| formula | space group | case | functional | remark | result | measured |
|---|---|---|---|---|---|---|
| trigonal Zn4SSe2Te | P3m1 | +2.4% (0001) biaxial strain, out-of-plane dimension fixed | PBE | doubtful: the gap is so narrow that the bands may be inverted | hole mass (harmonic mean over directions) 0.234 m_e | - |
| rhombohedral PbAl2ZrO6 | R32 | - | PBEsol | - | electron effective mass 1.29 m_e | - |
| tetragonal ZrNb2N3 | I4/mmm | - | MACE-MPA-0 (machine-learned potential) | - | volume 11.5 Å³/atom | - |
| orthorhombic W4Ag | Fmmm | under biaxial strain of +2.4% in the (001) plane | EAM (force field) | - | volume 16.9 Å³/atom | - |
| hexagonal CuIn2GeO6 | P-6m2 | +3% (11-20) biaxial strain, out-of-plane dimension fixed | PBEsol+D3(BJ) | doubtful | density of states within about 0.2 eV of the Fermi level 0.127 states/eV per atom; spin polarisation near the Fermi level -3.86 % | - |
| hexagonal MoRuSi | P-62m | - | PET-OMat-S (machine-learned potential) | - | bulk modulus 241 GPa | - |
| Sr2PtO2S2 | Imm2 | - | MACE-MPA-0 (machine-learned potential) | without LO-TO splitting | highest zone-center phonon 584 cm-1 | - |
| tetragonal SnTiS4 | P-4m2 | - | PET-OMat-S (machine-learned potential) | - | lowest optical phonon at the zone centre (negative if imaginary) 53.03 cm⁻¹ | - |
| tetragonal Ba2ZrTiO6 | P4/mmm | - | PET-OMat-S+D3(BJ) (machine-learned potential) | - | volume 13.9 Å³/atom | - |
| orthorhombic Cs2HgS2 | Pbam | - | PBEsol | - | hole mass (harmonic mean over directions) 2.921 m_e | - |
| orthorhombic ordered Sn0.75Si0.25O2 | Pmmm | - | SevenNet-0 (machine-learned potential) | - | formation energy -1.79 eV/atom | - |
| hexagonal RbScO2 | P6_3/mmc | under biaxial strain of -3% in the (0001) plane | PBE | - | lattice constant a 3.187 Å; lattice constant c 13.01 Å; density 4.714 g/cm³; mean distance to the nearest neighbour 2.318 Å; shortest distance from O to its first shell of neighbours 2.149 Å; longest distance from O to its first shell of neighbours 2.149 Å | unstrained RbScO2 (β, P63/mmc): a = 3.25, c = 12.79 Å (X-ray diffraction) |